First-principles data

Crystal & Symmetry & Functional & Result \\
\hline
Fr2RbYbCl6 & Fm-3m & r2SCAN+rVV10 & Rb 4p PDOS per atom integrated over occupied states 6.0; centroid of the occupied Rb 4p PDOS (E$_{VBM}$ = 0) -8.15 eV; Yb 5d PDOS per atom integrated over occupied states 1.9; Yb 4f PDOS per atom integrated over occupied states 13.1; centroid of the occupied Yb 4f PDOS (E$_{VBM}$ = 0) -1.34 eV; Cl 3p PDOS per atom integrated over occupied states 5.6 \\
Pd5SbSe & P4/mmm & r2SCAN & DOS at E$_{F}$ with SOC 0.66 per eV per atom \\
K$_{2}$(H$_{2}$O$_{2}$)(C$_{2}$O$_{4}$) & C2/c, monoclinic & r2SCAN & energy separation ΔE to the next valence band 0.00 eV \\
NiPt$_{3}$B & C2/m, monoclinic & r2SCAN & DOS at E$_{F}$ with SOC 0.70 per eV per atom; cohesive energy per atom with spin-orbit coupling (SOC) 5.36 eV atom⁻¹ \\
Ba2Pd6GaSi & C2/m & r2SCAN & CIELAB lightness L* 77; a* coordinate in CIELAB color space -2; b* (CIELAB color) -3; C* 3 \\
Rb$_{2}$Ac$_{2}$HfS$_{6}$ & C2/m, monoclinic & r2SCAN+rVV10 & shortest Hf–S distance 2.57 Å; shortest Ac–S distance 2.96 Å; shortest Rb–S distance 3.31 Å \\
RbCuCdO$_{2}$ & P2/c, monoclinic & r2SCAN & hole effective mass at 2° from the c axis 1.6 mₑ; m$_{h}$* along b 2.3 mₑ; hole eff. mass (2° from bc-plane normal) 6.1 mₑ \\
CrO & Cccm & r2SCAN+U & electric field gradient V$_{zz}$ at Cr 7.96 ×10²¹ V/m²; electric field gradient asymmetry η at the chromium nucleus 0.24; unsigned quadrupole coupling constant (QCC) of Cr 28.9 MHz; frequency of the uppermost Cr NQR line 14.6 MHz; electric field gradient V$_{zz}$ at O -0.25 ×10²¹ V/m²; electric field gradient asymmetry η at the oxygen nucleus 0.54 \\
PbFeO$_{4}$ & P2/c, monoclinic & r2SCAN+U shifted to the HSE06 gap & calculated absorption edge offset above E$_{g}$ 0.17 eV; photon energy hν at the 10 per micron onset of direct absorption 1.97 eV; 589 nm absorption coefficient due to k-conserving transitions 17 per μm; ideal solar cell efficiency for a 0.5 μm thick absorber with direct absorption only 29.1 % \\
CaNi2CuGa4 & R-3m & r2SCAN & Ni 3d PDOS per atom integrated over occupied states 8.9; nickel 3d band centre (filled states only, Fermi level at zero) -1.98 eV; Cu 3d PDOS per atom integrated over occupied states 9.7; copper 3d band centre (filled states only, Fermi level at zero) -3.89 eV; Ga 4s PDOS per atom integrated over occupied states 1.2; gallium 4s band centre (filled states only, Fermi level at zero) -6.67 eV \\
CaFe$_{4}$(PO$_{4}$)$_{4}$ & P1, triclinic & r2SCAN+U shifted to the HSE06 gap & long-wavelength index of refraction 1.65; ion-clamped dielectric constant 2.71; 589 nm refractive index 1.67; Δn (long-wavelength limit) 0.023; optical anisotropy Δn (589 nm) 0.042; photon energy hν at the 1 per micron onset of direct absorption 2.06 eV \\
KSb(NO$_{3}$)F$_{3}$ & Pbca, orthorhombic & r2SCAN & conduction-band density-of-states effective mass 12 mₑ; effective density of states in the conduction band at 300 K 1.1e+21 per cm³; energy separation between the two lowest conduction bands 0.00 eV; hole effective mass 4.0 mₑ; valence-band density-of-states effective mass 4.7 mₑ; valence band effective density of states N$_{v}$ at 300 K 2.6e+20 per cm³ \\